First-principles data

| Compound | Symmetry | System | Theory | Remark | ΔE_sub [eV] |
|---|---|---|---|---|---|
| BaScCuSe3 | #63 | I on the Se site (4-fold site), sublattice concentration 1/18 | rev-vdW-DF2 | doubtful: it includes the strain energy of another functional's geometry | 1.3 |
| CrB-type ZrSi | - | Bi on the Si site, sublattice concentration 1/12 | DFT (PBEsol) | - | 3.0 |
| clausthalite (PbSe) | - | Na on the Pb site, sublattice concentration 1/16 | HSE06 hybrid DFT | - | -0.3 |
| ordered Cd0.2Zn0.8Se0.4Te0.6 | #8 | Bi on the Te site (next to 3 Cd and 1 Zn), sublattice concentration 1/9 | SOGGA | doubtful: it includes the strain energy of another functional's geometry | 1.7 |